According to r²SCAN+rVV10, bis(acetylacetonato)dioxomolybdenum adsorbed on β-Si3N4(0001) surface terminated with 6.0 OH nm⁻² and 6.0 NH nm⁻² (slab cell with a surface area of 1.50 nm²) (remark: the slab has a lower form) has a shift in the slab cell's dipole moment caused by adsorption (positive end towards vacuum counted as positive) of 1.22 e Å, a ΔE_ZPE of adsorption of 0.01 eV and an entropy of adsorption in the harmonic approximation at 250 °C and 1 bar of -223 J/(mol K).
At the r²SCAN+rVV10 level, H2 adsorbed on a full inhibitor layer of pivalic acid (bound by tBuCOOH + OH* → C5H9O2* + H2O; 0.7 per nm²) on methyl-terminated amorphous SiO2 with residual OH (2.8 Si-CH3 and 1.4 OH per nm²), a model of SiOCH (slab cell with a surface area of 1.45 nm²) (remark: one patch of a glass that a learned potential made; the slab may have a lower form) shows a shift in the slab cell's dipole moment caused by adsorption (positive end towards vacuum counted as positive) of -0.01 e Å, a ΔE_ZPE of adsorption of 0.04 eV and an entropy of adsorption in the harmonic approximation at 250 °C and 1 bar of -57 J/(mol K).
According to r²SCAN+rVV10, bis(cyclopentadienyl)dimethylhafnium adsorbed on OH-terminated amorphous Al2O3 (7.2 OH nm⁻²) (slab cell with a surface area of 1.11 nm²) (remark: includes a surface proton's move; one patch of a glass that a learned potential made; the slab has a lower form) has a shift in the slab cell's dipole moment caused by adsorption (positive end towards vacuum counted as positive) of -0.20 e Å, a ΔE_ZPE of adsorption of 0.13 eV and an entropy of adsorption in the harmonic approximation at 250 °C and 1 bar of -227 J/(mol K).
According to r²SCAN+rVV10, tetrakis(dimethylamido)titanium adsorbed on pristine Ru(0001) (slab cell with a surface area of 1.01 nm²) (remark: crowded by its periodic images) has a shift in the slab cell's dipole moment caused by adsorption (positive end towards vacuum counted as positive) of 1.06 e Å, an adsorption-induced change in work function, ΔW of -1.94 eV, a ΔE_ZPE of adsorption of 0.04 eV and an entropy of adsorption in the harmonic approximation at 250 °C and 1 bar of -303 J/(mol K).
At the r²SCAN+rVV10 level, Mo(C6H6)2 adsorbed on pristine Mo(110) (slab cell with a surface area of 1.12 nm²) (remark: crowded by its periodic images; the adsorbed molecule has a nearly broken bond) shows a shift in the slab cell's dipole moment caused by adsorption (positive end towards vacuum counted as positive) of 0.79 e Å, an adsorption-induced change in work function, ΔW of -1.34 eV, a ΔE_ZPE of adsorption of -0.28 eV and an entropy of adsorption in the harmonic approximation at 250 °C and 1 bar of -191 J/(mol K).
According to r²SCAN+rVV10, HfCl4 adsorbed on OH-terminated amorphous HfO2 (6.7 OH nm⁻²) (slab cell with a surface area of 1.19 nm²) (remark: one patch of a glass that a learned potential made) has a shift in the slab cell's dipole moment caused by adsorption (positive end towards vacuum counted as positive) of -0.92 e Å, a ΔE_ZPE of adsorption of 0.04 eV and an entropy of adsorption in the harmonic approximation at 250 °C and 1 bar of -185 J/(mol K).